A Mo-on-Nb substitution in B2 Nb1 O6 Rb1 (Pmn21) (1/4 substitution) was studied in r²SCAN, where its net spin moment of the cell equals 0.999 μB.
Within HSE06, a neutral Al-on-V antisite (site 2 of 2) in V4InAlC2 (P-6m2) (32-atom cell, from the pure elements) (remark: doubtful: it includes the strain energy of another functional's geometry) is found to have a formation energy of 1.46 eV.
A (001) film of BaMgAg (about 9 Å thick (on the ordered crystal's own axes), with Sr for the outermost Ba) was studied in HSE06, where its work function equals 2.53 eV.
Within LDA, the (10-10) surface of Y6MoSb2 (P-62m) (21.0 Å film) (remark: doubtful: it includes the strain energy of another functional's geometry) is found to have a surface energy of 0.99 J/m².
ScHfSn (P4/nmm) was studied in PET-OMat-S (machine-learned potential), where its volume equals 23.4 Å³ per atom.
The (11-20) facet of Cu1 Lu1 Si1 (P63/mmc) (8.1-Å-thick slab) was studied in PBEsol, where its work function equals 4.01 eV.
F2 O6 Sc1 Se2 Y1 (Pm) was studied in SevenNet-0 (machine-learned potential), where its shear modulus (Hill average) equals 22.77 GPa, its Young's modulus (Hill average) equals 60.98 GPa, its highest zone-centre vibration of the computed cell equals 820.5 cm⁻¹, its energy of mixing from YSeO3F and ScSeO3F in the P21/m structure equals 17.18 meV/atom, its Poisson's ratio (Hill average) equals 0.339 and its longitudinal speed of sound in a polycrystal equals 5.034 km/s.
Within OFR2, a Hf-on-Lu substitution in Bi1 Lu1 O6 Sr2 (P21/c) (1/4 substitution) (remark: doubtful: it includes the strain energy of another functional's geometry) is found to have a substitution energy of -0.82 eV.
Within r²SCAN, the (10-11) facet of O2 Zr3 (R-3c) (6.9-Å-thick slab) is found to have a density of states within about 0.2 eV of the Fermi level of 0.680 states/eV per atom.
Hg2 S1 Te2 Zn1 (P3m1) was studied in HSE06, where its calculated band gap equals 0.00 eV.
Within HSE06, the (10-10) facet of CsH (cesium hydride) (P63/mmc) (7.4-Å-thick slab) is found to have a surface energy of 0.15 J/m².
Br4 I2 Rb2 Ti1 (C2/m) was studied in PBEsol, where its formation energy equals -1.53 eV per atom.
Within r²SCAN+D3(BJ), an I-on-Te substitution (site 1 of 6) in In3 Sb1 Te6 (P21/m) (1/24 substitution) is found to have a substitution energy of 0.04 eV.
Within r²SCAN+rVV10, an atomically thin sheet of F12 Ni1 V2 (P-1) (2 monolayers) is found to have a cleavage energy of 0.26 J/m².
Within HISS+SOC, the (010) surface of SrAgBiSe3 (P21/m) (6.3 Å film) (remark: doubtful: it includes the strain energy of another functional's geometry) is found to have a surface energy of 0.54 J/m².
A neutral native B interstitial in B1 Ga3 P4 (Amm2) (vs. pure elements, 32 atoms/cell) was studied in SOGGA (remark: doubtful: it includes the strain energy of another functional's geometry), where its formation energy equals 1.47 eV.